formula, method, C-H distance in the transition state (breaking bond) [Å], magnitude of the transition state's imaginary frequency (rigid slab) [cm-1], net Bader charge on the adsorbate in the transition state [e], zero-point correction to the forward barrier [eV]
the reaction CH3C(C)C(C)CH3* → CH3C(C)C(C)CH2* + H* on Ru(10-11), rev-vdW-DF2, 1.52, 909, -1.10, -0.14
the reaction CHCHCHCHCC* → CCHCHCHCC* + H* on Mo(111), rev-vdW-DF2, 1.45, 783, -2.64, -0.13